DFT results

Formula	Symmetry	Method	Formation energy per atom [eV/atom]
Ta$_{3}$NbC$_{2}$N$_{2}$	I4/mmm, No. 139	DFT-r2SCAN	-0.88